With EAM (force field), we obtain for Mo6PtAl (P-4m2) (+1.5% uniaxial strain along [100]) an energy relative to the unstrained cell of 3.694 meV/atom and a uniaxial stress, positive in tension of 4.844 GPa.
Calculations on ordered AlSe$_{0.5}$S$_{0.5}$ (Pmn2$_{1}$, #31) (+1.6% uniaxial deformation along [100], cell otherwise fixed) with PET-OMat-S (machine-learned potential) yield an energy relative to the unstrained cell of 1.639 meV/atom and a uniaxial stress, positive in tension of 1.284 GPa.